First-principles data

Formula, Case, Functional, Remark, Initial-state O 1s binding-energy shift (relative to its element's mean in the defect-free film) [eV], Initial-state O 1s binding-energy shift (relative to the same atom without the defect) [eV]
amorphous InGaZnO4, "O atom (bonded to 3 Ga; 3.10 Å from the defect) at interstitial H (charge -1; as H on metal; nearest metals Ga at 1.8 Å, In at 2.0 Å, Ga at 2.9 Å, In at 2.9 Å and In at 3.0 Å)", r2SCAN, "not checked against measurements; a learned potential made the glass; usually not the lowest form at this charge; without the cell's charged background, about 0.2 eV higher per unit of positive charge; with the core hole its sign may differ", 0.27, -0.03